| formula | space group | case | method | remark | result |
|---|---|---|---|---|---|
| amorphous indium zinc oxide with an atomic In:Zn ratio of 2:1 | - | Zn atom (bonded to 4 O; 3.32 Å from the defect) at an O vacancy (charge +2; the missing O was bonded to 3 In; nearest metals In at 2.0 Å, In at 2.3 Å, Zn at 3.3 Å, In at 3.3 Å and In at 3.6 Å) | LAK on r²SCAN geometries | such values missed their lab check; a learned potential made the glass; the structure isn't a minimum in HSE06; includes a lasting rearrangement of the glass | ⁶⁷Zn C_Q -17.0 MHz |
| migration of Ti along a Σ3 [1-10](111) symmetric tilt grain boundary in fcc-Ir | - | - | RPBE | the same calculation in r2SCAN missed its lab check | solute segregation energy from the preferred site in bulk iridium (negative for binding) -0.12 eV |
| amorphous Ga-Zn oxide (Ga:Zn = 5:1) | - | O atom (neighbours Ga at 1.86 Å (which has 4 O), Ga at 1.89 Å (4 O), Ga at 1.93 Å (5 O); 2.45 Å from the defect) at interstitial H (charge -1; as H on metal; nearest metals Ga at 1.7 Å, Ga at 1.8 Å, Ga at 2.8 Å, Ga at 3.0 Å and Ga at 3.6 Å) | LAK on r²SCAN geometries | such values missed their lab check; a learned potential made the glass; usually not the lowest form at this charge; includes a lasting rearrangement of the glass | nuclear quadrupole coupling constant C_Q of ¹⁷O 5.65 MHz; asymmetry parameter η of the electric field gradient tensor 0.36 |
| amorphous InGaZnO4 | - | O atom (bonded to 2 Ga and 1 Zn; 3.83 Å from the defect) at an O vacancy holding one H (charge -1; as H on metal; the missing O was bonded to 2 In, 1 Ga and 1 Zn; nearest metals In at 1.8 Å, Zn at 1.9 Å, Ga at 2.3 Å, In at 2.6 Å and Zn at 3.0 Å) | r2SCAN | not checked against measurements; a learned potential made the glass; it may ionize in a larger cell; metals trap two of the electrons, and in HSE06 such forms are almost never as stable as charge +1; without the cell's charged background, about 0.2 eV higher per unit of positive charge; with the core hole its sign may differ | initial-state oxygen 1s core-electron binding energy minus its mean value in the film without defects 0.18 eV; O 1s binding energy shift without final-state effects, relative to the same atom in the absence of the defect -0.41 eV |
| gaseous OsCp | - | name: (cyclopentadienyl)osmium | binary-encounter-Bethe (BEB) theory on G0W0 levels//ωB97X-D3(BJ) | not checked against measurements; a structure keeps a stray imaginary mode | total ionization cross section at an incident electron energy of 8 eV 0.804 Å²; total ionization cross section at an incident electron energy of 10 eV 2.48 Å²; total ionization cross section at an incident electron energy of 12 eV 4.19 Å²; total ionization cross section at an incident electron energy of 15 eV 6.66 Å²; total ionization cross section at an incident electron energy of 20 eV 10.7 Å²; total ionization cross section at an incident electron energy of 30 eV 16.0 Å² |
| pristine Mo(110) after an uptake of 10.7 H atoms nm⁻² | - | recoil ejection of H from the surface, outermost H atom with 3 H-Mo bonds to the surface, 3.305 eV recoil along the outward surface normal, 0.84 nm² cell, 0 K, single trajectory | r²SCAN molecular dynamics | - | force on H at 2.2 fs (positive back toward the surface) 1.72 eV/Å; force on H at 4.75 fs (positive back toward the surface) 2.03 eV/Å; force on H at 7.53 fs (positive back toward the surface) 1.76 eV/Å; force on H at 12.43 fs (positive back toward the surface) 0.60 eV/Å; force on H at 19.59 fs (positive back toward the surface) 0.23 eV/Å |
| TiPt$_3$ | Pm-3m, cubic | (100) slab, L1₂, asymmetric 15.7 Å slab, p(1×1) relaxed, cleavage between layers spaced 1.96 Å, mixed Pt/Ti and pure Pt terminations, on the Pt-terminated face, the Ti atom lying 1.72 Å beneath the outermost atom | r2SCAN | - | out-of-plane displacement Δz from the bulk site (positive outward) 0.13 Å; lateral atomic relaxation from the bulk-truncated position 0.00 Å; net Bader charge 1.69 e; shortest Ti-Pt interatomic distance 2.607 Å |
| pristine Cu(111) | - | intact adsorbed Co(CO)3(NO), surface concentration Γ = 1.14 nm⁻² | r²SCAN on r²SCAN+rVV10 geometries | - | Φ (with adsorbate) 5.26 eV |
| 4H-silicon carbide | P6$_3$mc, hexagonal | pair made of Mg replacing Si and a Si-on-C antisite (Mg$_\text{Si}$–Si$_\text{C}$), 4H polytype, charge +4, Cs symmetry, local vibrational mode: the highest of 2 found about its light atoms, mostly of atoms other than the defect's Si, in a phonon gap | r2SCAN | further local modes may be missing | fractional contribution to the mode kinetic energy from a C neighbour 1.97 Å away from the Si of the defect 0.53; fractional contribution to the mode's kinetic energy from one Si neighbor 2.44 Å from the defect Si (top contributor of 2 such neighbors) 0.08; fractional contribution to the mode kinetic energy from the lesser contributor of 2 silicon atoms 2.44 Å from the defect's silicon 0.07; squared amplitude of the normalised mass-weighted eigenvector on a C atom 1.82 Å from the defect Si, larger of 2 such values 0.07; mode KE fraction on one C at 1.82 Å from defect Si (lower of 2 values) 0.06 |
| Si2N2O | Cmc21 | Ni on Si's site, charge -1, spin 3/2, about C1 symmetry, nucleus: O with 1 Si at 1.59 Å and 1 Ni at 1.78 Å, 1.78 Å from the atom with the most spin | r²SCAN on HSE06 geometries | in a test radical the isotropic part was over 25% off the all-electron value | ¹⁷O hyperfine coupling (A$_{xx}$ + A$_{yy}$ + A$_{zz}$)/3 -28.3 MHz; ¹⁷O anisotropic HFCC A$_{aniso}$ (A∥ = A$_{iso}$ + 2A_aniso) -5.55 MHz |
| amorphous 1:3:6 indium-gallium-zinc oxide | - | O atom (bonded to 1 In and 2 Zn at 1.87 to 2.22 Å), quenched, defect-free, sample ID 5 | HSE06 on r²SCAN geometries | such values missed their lab check; a learned potential made the glass | nuclear quadrupole coupling constant C_Q of ¹⁷O 1.98 MHz |
| HfO2 | Pca21 | N on O's site, on the O site with 3 Hf neighbours at a mean 2.10 Å, net spin 1 μB at charge 0 and 0 μB at charge -1, in a metastable form at charge -1 | HISS | - | total mass-weighted distortion ΔQ (0/-1) 3.05 amu^½ Å; max. atomic displacement, 0/-1 0.13 Å |
| Si–Si bond-breaking reaction of OH⁻ with SiH$_3$-SiH$_3$, a cluster model for silicon, in water | - | associative attack at 1 molar etchant, with 4 more water molecules included explicitly | DLPNO-CCSD(T)/CBS//B3LYP-D4 plus ωB97M-V/SMD solvation | this method missed its lab check | ΔG of the product complex vs. separated reactants (25 °C) -81.1 kJ/mol |
| extra Pb atom in organosilicate glass (SiCOH) with CH$_2$ as a quarter of its bridges | - | total charge +1, E$_F$ halfway between the band edges, sample mean over cells with the metal at each cell's lowest-energy site | r2SCAN | not checked against measurements; the glass is a bond-switching model | E$_{sol}$ (ref. bulk Pb) 2.24 eV; solution energy referenced to the isolated Pb atom -0.57 eV |
| pristine Al(111) | - | surface Al atom (bonded to 9 Al, and to Cu of the adsorbate; 0.1 Å below the adsorbate-free surface's top heavy atom; one of 3 alike) beside the adsorbed product of the step Cu(acac)2 → Cu(acac)* + acac*, surface concentration Γ = 0.91 nm⁻² | r²SCAN+rVV10 | the product may have lower forms | minimum bond distance r$_{min}$(Al–Al) 2.73 Å; longest Al–Al bond length 3.00 Å; substrate–adsorbate bond distance d(Al–Cu) 2.40 Å |
| monoclinic zirconium oxide | - | pair made of Al replacing Zr and La replacing Zr (Al$_\text{Zr}$–La$_\text{Zr}$), charge -1, spin 1/2, about C1 symmetry, nucleus: Zr with 7 O at 2.08 to 2.22 Å, 3.1 Å from the atom with the most spin | r²SCAN on HSE06 geometries | this charge is never the stable one; the isotropic part lacks core polarization; in a test radical the isotropic part was over 25% off the all-electron value | ⁹¹Zr dipolar hyperfine term T (A∥ = a$_{iso}$ + 2T) 0.29 MHz |
| interstitial O near the interface of SiO2 on 4H-SiC(11-20) | - | 7.4 Å into the 4H-SiC from interface 2, bonded to 1 C + 2 Si at charge +2, bonded to 4 Si at charge -2 | HSE06 | one site in one model; this method missed its lab check | one third of the trace of the 29Si hyperfine tensor A, atom with the most spin, charge state -1 -71.6 MHz |
| amorphous In-Zn oxide (In:Zn = 1:3) | - | 54 Zn atoms, defect-free, quenched sample 7 | r2SCAN | such values missed their lab check; a learned potential made the glass | absolute zinc-67 quadrupolar coupling C_Q averaged over all zinc atoms 18.9 MHz; mean zinc-67 quadrupolar coupling magnitude C_Q for the 45 atoms with 4 oxygen nearest neighbours 18.3 MHz; mean zinc-67 quadrupolar coupling magnitude C_Q for the 8 atoms with 5 oxygen nearest neighbours 19.0 MHz |
| β-gallia | - | pair made of a Ga vacancy and the H interstitial (V$_\text{Ga}$–H$_\text{i}$), 4-fold O-coordinated Ga site, mean distance 1.84 Å, total magnetic moment 2 μB for q = 0 and 1 μB for q = -1, metastable configuration for q = 0 | DD-r²SCAN | one charge is never the lowest (negative U); the spin is unsure; the carrier changes its orbital on the way; such barriers missed their lab check, and real ones can be far lower | non-radiative electron-capture barrier by Marcus theory, starting from charge state 0 0.98 eV |
| polar orthorhombic Hf$_{0.5}$Zr$_{0.5}$O$_2$ (Pca2₁) with C on 3.12% of anion sites, charge-compensated by vacancies on 3.12% of O sites | - | fully relaxed, one Hf$_{16}$Zr$_{16}$C$_2$O$_{60}$ special quasirandom structure (SQS), single-domain, x_1 along the long axis and x_3 along P, with P referenced to fluorite | LDA | not checked against measurements | elastic stiffness coefficient c11 (Voigt notation) 388 GPa; elastic stiffness coefficient c22 (Voigt notation) 414 GPa; elastic stiffness coefficient c33 (Voigt notation) 411 GPa; elastic stiffness coefficient c23 (Voigt notation) 147 GPa; elastic stiffness coefficient c13 (Voigt notation) 134 GPa; elastic stiffness coefficient c12 (Voigt notation) 161 GPa |
| chlorine-passivated Si$_{0.5}$Ge$_{0.5}$(100)-2×1 surface with a single Cl bonded to every dimer atom | - | etch step (*Ge)2GeCl2 + HCl(g) → (*Ge)GeCl3 + *GeH (HCl breaking the Ge-Ge back bond; once the site has reacted with 1 HCl), central Ge, starting bonds to Cl/Cl/Ge/Ge = 2.17/2.18/2.45/2.46 Å, dissociation of the 2.46 Å bond, 1.22 nm² per cell | HSE06-D3(BJ)//r²SCAN+rVV10 | not checked against measurements; includes the strain of a crowded layer; one random arrangement of the alloy | adsorption energy of the pre-reaction complex (negative if exothermic) -0.20 eV; product energy minus the sum of the isolated reactant energies -0.09 eV |
| rock salt ZnO with La on 8.33% of the cation sites and compensating vacancies on 4.17% of the cation sites | - | stress-free, one quasi-random Zn42La4O48 cell | PBEsol | not checked against measurements | lattice parameter a 4.368 Å |
| atomic hydrogen on Rh(211) at a preadsorbed hfac coverage of 2.2 nm⁻² | - | 1.78 nm² cell, hfac: hexafluoroacetylacetonate | rev-vdW-DF2 | this method missed its lab check on clean surfaces; the layer rearranges into a lower form than its reference; the search may have missed a lower arrangement of the layer | formation energy referenced to gas-phase H$_2$ -0.45 eV |
| amorphous Ga-Zn oxide (Ga:Zn = 2:1) | - | Ga atom (bonded to 4 O; 2.88 Å from the defect) at interstitial H (charge -1; as H on metal; nearest metals Zn at 1.6 Å, Ga at 1.9 Å, Ga at 2.9 Å, Ga at 2.9 Å and Ga at 3.0 Å) | r2SCAN | not checked against measurements; a learned potential made the glass; usually not the lowest form at this charge; without the cell's charged background, about 0.2 eV higher per unit of positive charge; with the core hole its sign may differ | initial-state gallium 1s core-electron binding energy minus its mean value in the film without defects 0.07 eV; Ga 1s binding energy shift without final-state effects, relative to the same atom in the absence of the defect -0.02 eV |